DFT results

We ran r2SCAN on In3Ge2 (P-3m1, trigonal) and found that its magnetic moment is 0.00 μB/atom.